Simulation summary

| compound | symmetry | case | functional | remark | result |
|---|---|---|---|---|---|
| the gas-phase dissociative ionization e⁻ + Sn(allyl)Cl3 → Sn(allyl)Cl2 + Cl⁺ + 2 e⁻ | - | - | CCSD(T)//ωB97X-D3(BJ) | not checked against measurements | reaction threshold energy from thermochemistry at 0 K 16.59 eV |
| pristine anatase TiO<sub>2</sub>(001) | - | etch step *Ti + *OH + HCl(g) → *Ti-Cl + H2O(g) (HCl turning OH into H2O; once the site has reacted with 1 HCl), cell area 1.28 nm² | HSE06-D3(BJ)//r2SCAN+rVV10 | not checked against measurements; the surface is metastable, as it has a lower form | adsorption energy of the reactant in the initial state, negative when bound -0.42 eV |
| ferroelectric orthorhombic HfO<sub>2</sub> | - | W incorporated on the Hf sublattice, M<sub>tot</sub> = 1 μ_B at q = -5, M<sub>tot</sub> = 0 μ_B at q = -6 | HSE06 | one charge is never the lowest (negative U); the same atoms are lower as another defect; an unsure charge correction; such energies were too low in their lab check | vertical optical ionization energy, electron to the conduction band, initial charge state -6 1.44 eV; E<sub>em</sub> for hole capture at q = -6 (vertical, if radiative) 4.65 eV |
| gaseous SeCl(OSiMe3) | - | name: chloro(trimethylsiloxo)selenium | binary-encounter-Bethe (BEB) theory on G0W0 levels//ωB97X-D3(BJ) | this method missed its lab check | total electron-impact ionization cross section at the peak 21.9 Å² |
| non-passivated (11-20) surface of 4H-SiC | - | intact adsorbed pyridine, adsorbate coverage of 0.93 per nm² | r2SCAN on r2SCAN+rVV10 geometries | - | adsorbate-induced vacuum level shift relative to the adsorbate-free surface -0.48 eV |
| Ni | Fm-3m | (5 -1 1) surface, vicinal to (100), no surface reconstruction | LDA on rescaled PBEsol geometries | not checked against measurements | surface energy σ 2.98 J/m2 |
| aqueous half-reaction [TiO2Cl(OH)]²⁻ + 2 H2O + H⁺ + e⁻ ⇌ [TiCl(OH)4(H2O)]²⁻ | - | - | ωB97M-V/SMD//B3LYP-D4 with 12 explicit outer waters | the method's mean absolute error on like measurements is 0.19 V | standard electrode potential relative to the standard hydrogen electrode (SHE) 0.02 V |
| TaC | Fm-3m | dissolved Fe, rich limits from the elemental reference phases or the onset of spontaneous vacancy formation, neglecting secondary compound phases | r2SCAN | not checked against measurements | equilibrium E<sub>a</sub> for interstitial diffusion from the ground-state site, Ta-rich 5.78 eV; equilibrium E<sub>a</sub> for interstitial diffusion from the ground-state site, C-rich 6.41 eV |
| amorphous In-Ga-Zn oxide (In:Ga:Zn = 5:1:6) | - | In atom (bonded to 4 O; to 5 O without the defect; 2.48 Å from the defect) at an O vacancy holding two H (charge 0; as one H on metal and a hydroxyl; the missing O was bonded to 2 In and 1 Ga; nearest metals Ga at 1.9 Å, In at 2.3 Å, In at 2.5 Å, Zn at 3.2 Å and Zn at 3.8 Å) | r2SCAN | such values missed their lab check, which had only other elements; a learned potential made the glass; it may ionize in a larger cell | ¹¹⁵In quadrupolar coupling constant C_Q -361 MHz; η (EFG) 0.67 |
| (111) SrZrO<sub>3</sub>/BaZrO<sub>3</sub> perovskite SL | - | period of 2 + 2 cation planes, relaxed to zero stress, P-1, pseudocubic frame with a ≤ b ≤ c, mechanically clamped single-domain response at 0 K | PBEsol | not checked against measurements; its symmetry isn't settled | ε<sub>r</sub> (E ⊥ layers, between ±1 MV/cm) 69.9; field-induced out-of-plane polarization at 1 MV/cm 6.10 μC cm⁻²; capacitive energy density with an electric field of 1 MV/cm across the layers 3.13 J/cm³ |
| the gas-phase dissociation Te(NH2)(NEt2) → Te(NH2) + NEt2 | - | - | B2GP-PLYP-D3(BJ)//ωB97X-D3(BJ) | not checked against measurements | BDE(0 K) 1.84 eV |
| O vacancy in amorphous In–Ga–Zn–O with a cation ratio In:Ga:Zn of 10:1:1 | - | 177-atom model no. 1 | HSE06 + transition-state theory with r2SCAN prefactors | a learned potential made the glass; not checked against measurements; a lower path may be missing | log10 of the defect diffusion coefficient in cm²/s for charge state +2 at 100 °C -24.1; log10 of the defect diffusion coefficient in cm²/s for charge state +2 at 200 °C -19.1; log10 of the defect diffusion coefficient in cm²/s for charge state +2 at 300 °C -15.8; log10 of the defect diffusion coefficient in cm²/s for charge state +2 at 400 °C -13.4 |
| the reaction Rh(CH2CHCHCH2)(Cp)* → Rh(CH2CHCHCH2)* + (Cp)* on Rh(111) | - | - | harmonic transition-state theory on optB88-vdW//rev-vdW-DF2 | the same calculation in rev-vdW-DF2 missed its lab check on barriers; an adsorbate's ring lies on the surface, and has nearly left its metal; the saddle has no imaginary mode on a rigid slab | 200 °C forward rate constant, log10(k/s⁻¹) 12.5; 300 °C forward rate constant, log10(k/s⁻¹) 12.5; 400 °C forward rate constant, log10(k/s⁻¹) 12.4 |
| β-Si<sub>3</sub>N<sub>4</sub> | - | B-Mg pair (B<sub>Si</sub>–Mg<sub>Si</sub>), charge -2, spin 1/2, about Cs symmetry, nucleus: B with 4 N at 1.56 to 1.63 Å, part of the defect, 1.56 Å from the atom with the most spin | HSE06 | - | C<sub>Q</sub>(¹¹B) 0.37 MHz; quadrupole asymmetry parameter 0.57; ∫(ρ↑ − ρ↓) dV over the atom's Voronoi cell -0.010 electrons; PAW-sphere s spin population of the atom -0.005 electrons; N<sub>p</sub>↑ − N<sub>p</sub>↓ in the atom's PAW sphere -0.015 electrons |
| adsorbate-free monoclinic ZrO<sub>2</sub>(-111) | - | band of the antisymmetric C-H stretch of CH3 bonded to Si (6 modes per cell) at the reacting site after the step SiMe3(NMe2) → SiMe3* + NMe2*, simulation cell of 1.3 nm² | r2SCAN+rVV10 | not checked against measurements; the product may have lower forms | infrared intensity I<sub>⊥</sub> (per cell, field perpendicular to the surface plane) 24 km/mol |
| ZnInGaO<sub>4</sub> | R3m | As incorporated on the O sublattice, BTE-RTA, 300 K, ordered crystal model, O site in a 1 Ga/3 Zn coordination shell, defect charge q = -1, N<sub>def</sub> = 1×10^20 cm^-3, phonon-electron scattering omitted | PBEsol (partly with r2SCAN force constants) + T-matrix and Boltzmann transport | the same calculation in r2SCAN missed its lab check on dopants that give free carriers; the defect's scattering is probably a little low; the change in the bonds probably reaches beyond the atoms calculated; the real, disordered material conducts heat much less well | frequency at which the cumulative κ<sub>L</sub> reaches 50% of its total 1.2 THz; phonon mean free path at 50% cumulative thermal conductivity 250 nm |